Simulation summary

Task: estimate the GGA-PBEsol result for In6P5As (Cm) (-1% uniaxial strain along [001]).
Answer: V/N 26 Å³/atom

Q: What does GGA-PBE give for ordered La$_2$Hf$_{0.5}$Ti$_{1.5}$O$_7$ (R$\bar{3}$m) (-3.6% biaxial strain parallel to (0001))?
A: The V/N is 13 Å³/atom.